DFT results

formula, space group, case, theory, result
tetragonal SnZn₂GeP₄, I-4, +1.2% shear strain between [100] and [001], DFT (PBEsol), E_strain 0.554 meV per atom; shear stress τ 0.705 GPa
monoclinic MgP₂O₆ (magnesium metaphosphate), C2/m, on the lattice of MgAs2O6, r2SCAN meta-GGA, mean nearest-neighbour distance 1.592 Å; mean bond length between the P site and its 5 nearest neighbours 1.696 Å